crystal  symmetry  functional  result
SnGa2SiS6  #1  r²SCAN+rVV10  maximum thickness-extensional electromechanical coupling k_t² 8.4 %; highest longitudinal piezoelectric charge constant 38.9 pC/N; maximum longitudinal piezoelectric constant e_33 0.64 C/m2; maximum piezoelectric voltage constant g_33 295.8 mV m/N; hydrostatic charge constant (d_h) 7.4 pC/N; highest piezoelectric charge constant in shear 72.8 pC/N
MgBr2O4  #14  r²SCAN  average volume per atom 17 Å^3/atom
AuRa  #225  r²SCAN  energy relative to competing phases -25 meV/atom; Fermi-level density of states 0.56 per eV per atom
NaGaO2  I-42d  r²SCAN, of the electrons alone, at long wavelengths  refraction index 1.717; birefringence Δn 0.020